DFT results

When CsCdCoH6 (P312) is calculated with DFT (LDA), the calculated band gap is 1.57 eV.
When IrCo2Ni8 (C2/m) is calculated with PBEsol+DMFT, the calculated band gap is 0.00 eV.
When the Ni-Co-Sn compound Ni4CoSn (C2/m) is calculated with DFT-PBEsol, the net magnetic moment is 0.40 μB per atom.
When C4F6 (R-3m) (at 6 GPa) is calculated with r2SCAN+D3(BJ), the volume is 10.4 Å³ per atom.
When Ti4MoGeSi2 (Cmcm) is calculated with DFT-HSE06, the calculated band gap is 0.00 eV.
We ran DFT-HSE06 on VSiP (P4/nmm) (lattice parameters set to TaSiP values) and found that its calculated band gap is 0.00 eV.
We ran AM05 on the Ta-Cu-Al compound TaCu2Al5 (I4/mmm) (remark: doubtful: it includes the strain energy of another functional's geometry) and found that its formation energy is -0.19 eV per atom.
When Li2HCl (R-3m) ((0001) biaxial strain, ε = +1%) is calculated with DFT-PBEsol, the volume is 13.0 Å³ per atom.